DFT results

We ran HSE06 on tetragonal Cd<sub>2</sub>HgSe<sub>3</sub> (space group I-4m2) and found that its calculated smallest direct gap is 0.623 eV.

We ran HSE06@PBE on paraelectric lithium tantalate (at 4 gigapascals) and found that its calculated smallest direct gap is 5.275 eV. As measured, LiTaO3 (R3c) at ambient pressure has a smallest direct gap of 4.9 eV (298 K).